Simulation summary

Formula & Case & Functional & Remark & ¹⁷O quadrupole coupling constant (C_Q) [MHz] & EFG asymmetry parameter η \\
\hline
amorphous InGaZnO4 with a low mass density of 5.53 g cm⁻³ & O atom (bonded to 1 In, 1 Ga and 1 Zn; 3.79 Å from the defect) at an O vacancy (charge 0; the missing O was bonded to 1 In, 1 Ga and 1 Zn; nearest metals Zn at 2.2 Å, In at 2.2 Å, Ga at 2.6 Å, Zn at 3.2 Å and Zn at 3.3 Å) & r²SCAN & such values missed their lab check; a learned potential made the glass; it may ionize in a larger cell; the sign means little, as η is near 1 & -4.71 & 0.98 \\